Calculated properties

Q: What does HISS give for a neutral O vacancy (6-fold site) in Ba₃Er₂O₅Cl₂ (space group I4/mmm) (24-atom cell)?
A: The computed widest gap near the Fermi level is 2.580 eV, the computed gap between filled and empty levels is 1.134 eV, the net spin moment of the cell is 12 μB and the largest spin moment on one atom is 2.963 μB.

Task: estimate the DFT (PBEsol) result for a (112̄0) slab of Fe₇Co (space group P6̄m2) (6.1 Å film) (remark: doubtful).
Answer: work function 4.21 eV

Task: estimate the HSE06 hybrid DFT result for neutral Sr on the La site in SrLaPt₂P₂ (space group P3̄m1) (24-atom cell, from the pure elements) (remark: doubtful: it includes the strain energy of another functional's geometry).
Answer: defect formation energy 1.43 eV

Q: What does DFT (PBEsol) give for Ba₂Ti₃Se₈ (space group C2/m)?
A: The energy of formation is -1.33 eV per atom.

Task: estimate the WC result for a (110) slab of SrY₄In₅ (space group P4/mmm) (5.3 Å film).
Answer: work function 2.89 eV

Q: What does HISS+SOC give for a (010) slab of SnPtO₄ (space group Cmmm) (6.6 Å film)?
A: The electron affinity is 6.22 eV.

Task: estimate the r2SCAN meta-GGA result for the (11-20) surface of Mg3Y4Bi (space group R-3m) (10.6 Å film).
Answer: density of states within about 0.2 eV of the Fermi level 0.907 states/eV per atom

Q: What does revTPSS give for a (112̄0) slab of LiBaBi (space group P6₃/mmc) (7.5 Å film)?
A: The ionization potential is 3.28 eV.

Task: estimate the r²SCAN+SOC result for Ge at the Al position (next to 3 Ni and 3 Pd) in Zr₂PdNi₃Al₂ (space group P3m1) (1 in 8) (remark: doubtful: it includes the strain energy of another functional's geometry).
Answer: substitution energy 0.07 eV

Task: estimate the r²SCAN+D3(BJ)-ATM result for a (110) slab of Sr₂Sn₃O₈ (space group C2/m) (16.7 Å film).
Answer: computed smallest direct gap 2.675 eV

Q: What does DFT (PBEsol) give for a (110) slab of PtAu₃ (space group Pmmm) (11.6 Å film)?
A: The surface energy is 1.20 J/m².

As measured, Mg2C3 (β, monoclinic, C2/m) has a bulk modulus of 103 GPa.
Task: estimate the PET-MAD-S 1.6 (machine-learned potential) result for alpha-magnesium sesquicarbide.
Answer: bulk modulus 95 GPa